When the (010) NaAgBeGeO4 surface (space group Pc) is calculated with r2SCAN, the specific surface energy is 0.48 J m-2.
We ran r2SCAN on a (101) slab of Ni5ZnIn2N2 (nickel zinc indium nitride) (space group I4/mmm) (no spin) and found that its specific surface energy is 0.49 J m-2.
We ran r2SCAN on the (001) surface of Pa2SnO6 (space group P-1) and found that its specific surface energy is 0.09 J m-2.
We ran r2SCAN on the (100) Ag15Sn2P15N32 surface (space group I-4) and found that its specific surface energy is 1.49 J m-2.
When the (30-31) WC-type niobium nitride surface (space group P-6m2) is calculated with r2SCAN, the specific surface energy is 2.93 J m-2.
When a (01-12) slab of Ra2N (radium nitride) (space group P-3m1) is calculated with r2SCAN+D4, the specific surface energy is 0.28 J m-2.
We ran r2SCAN on a (10-10) slab of Hf7N (hafnium nitride) (space group P63/mmc) and found that its specific surface energy is 2.03 J m-2.
When the (100) surface of Mg8TcSn7Sb16 (space group P-4) is calculated with r2SCAN+rVV10, the specific surface energy is 0.60 J m-2.
We ran r2SCAN on a (10-11) slab of W2Be3Si (tungsten beryllium silicide) (space group R-3m) and found that its specific surface energy is 2.44 J m-2.
We ran r2SCAN+rVV10 on the (20-1) surface of Sc3RuBr4 (space group P21/m) and found that its specific surface energy is 0.14 J m-2.
We ran r2SCAN on a (010) slab of K2Zn3Se4 (potassium zinc selenide) (space group Ibam) and found that its specific surface energy is 0.34 J m-2.
We ran r2SCAN on the (010) OsIrSiP7 surface (space group P1) (remark: may be polar) and found that its specific surface energy is 1.54 J m-2.
We ran r2SCAN+rVV10 on a (001) slab of BaCa2Ru2O7 (barium calcium ruthenium oxide) (space group P42/mnm) and found that its specific surface energy is 1.12 J m-2.
When the (110) surface of CoAl2 (space group Fm-3m) (no spin) is calculated with r2SCAN, the specific surface energy is 1.68 J m-2.
When the (001) surface of V4RuAu2 (space group I4/mmm) is calculated with r2SCAN, the specific surface energy is 1.13 J m-2.
When a (131) slab of bismuth disulfide (BiS2) (space group Cmc21) is calculated with r2SCAN+rVV10, the specific surface energy is 0.49 J m-2.